DFT results

HSE06 gives Ga12Al6O2N13As3 (P3) (far pair) (remark: doubtful: it includes the strain energy of another functional's geometry) an energy of the pair relative to the two isolated defects of -2.675 eV.
HSE06 gives La2Ni4P3 (I-4m2) (remark: doubtful: it includes the strain energy of another functional's geometry) an E_f of -1.07 eV per atom.
LDA predicts that Al substituting for Si in YRh4Si2 (P42/mnm) (1 in 8) has a mean density of states in a window of roughly ±0.4 eV centred on EF of 0.690 states/eV per atom.
WC predicts that the (100) surface of CaY2As2 (P4/mbm) (11.6 Å film) has an electron work function of 3.54 eV.
PET-MAD-S 1.6 (machine-learned potential) gives the (010) surface of YPd6Zn5 (Cmmm) (12.3 Å film) a surface energy γ of 1.36 J/m².
r2SCAN predicts that Ag_{Pd} (4-fold site) in orthorhombic BiPd₇As₂ (Fmmm) (on 1 of 21 sublattice sites) has a length of lattice vector a of 5.862 Å, a cell parameter along the b axis of 5.878 Å, a unit-cell parameter c of 19.92 Å, an average bond length at the dopant site (4 nearest neighbors) of 2.661 Å and a ΔV_atom/V_atom of 0.866 %.
TASK gives a sheet of GaAl2Te3 (C2/m) (1 layer) a valence band maximum below the vacuum level of 5.13 eV.
HSE06 gives In_{Si} in orthorhombic PtZrSi (Pnma) (on 1 of 8 sublattice sites) (remark: doubtful: the cell isn't fully relaxed) a ΔE_sub of 2.27 eV.
HSE06 predicts that Ta_{Zr} in tetragonal GaZr₂Sb₃ (P-4m2) (on 1 of 8 sublattice sites) (remark: doubtful: it includes the strain energy of another functional's geometry) has a ΔE_sub of 1.41 eV.
r2SCAN gives rhombohedral SnGe₃Si₃ (R3m) a VRH shear modulus G of 50.70 GPa, a Hill Young's modulus EH of 123.7 GPa, a single-crystal elastic constant C11 of 143.9 GPa, a single-crystal elastic constant C12 of 39.39 GPa and a single-crystal elastic constant C13 of 33.06 GPa.
WC predicts that Zn substituting for Al (site 2 of 3) in InAl3P4 (Pm) (1 in 12) has a calculated widest band gap in the vicinity of the Fermi level of 1.405 eV and a calculated HOMO-LUMO energy gap ΔEHL of 0.000 eV.
r²SCAN+SOC predicts that Mg substituting for In (site 3 of 5) in In5Ga2As2Sb5 (Cm) (1 in 15) (remark: doubtful: it includes the strain energy of another functional's geometry) has a ΔE_sub of 0.09 eV.